Computed values

Li2SiF6 (lithium hexafluorosilicate) (P321), element: Si, hole: whole by DFT-r2SCAN → energy of the first peak relative to the first inflection point 0.6 eV
phenakite (beryllium silicate), element: Si, hole: whole by DFT-r2SCAN → energy of the first peak relative to the first inflection point 0.5 eV